Calculated properties

Sr2TiPbO6 [R-3, #148]
functional: CAM-B3LYP
theoretical minimum direct energy gap: 6.504 eV

Na4WO5 [I4, #79]
functional: DSH
theoretical minimum direct energy gap: 7.421 eV

ordered BCl1.5I1.5 [P-6, #174]
functional: B3LYP
theoretical minimum direct energy gap: 4.447 eV

TiO2 [P42/mnm, #136], lattice fixed to that of SnO2
functional: GGA-PBEsol
theoretical minimum direct energy gap: 1.518 eV
experiment: unstrained TiO2 (rutile, P42/mnm): smallest direct gap 3.2 eV

Ag2ScAlS2Te2 [C2, #5], lattice fixed to that of Ag2AlGaS2Te2
functional: HSE06 hybrid DFT
theoretical minimum direct energy gap: 2.301 eV

Pb7SnSe8 [Fm-3m, #225], (001)-plane biaxial strain: -0.5%
functional: r2SCAN meta-GGA
theoretical minimum direct energy gap: 0.172 eV

alpha-PbO2-type GeO2 [Pbcn, #60], (010)-plane biaxial strain: -2%
functional: r2SCANh
theoretical minimum direct energy gap: 4.112 eV
experiment: unstrained GeO2 (rutile, P42/mnm): band gap 4.68 eV

ZrSn4S7Se3 [P3m1, #156]
functional: evGW0@PBEsol
theoretical minimum direct energy gap: 2.011 eV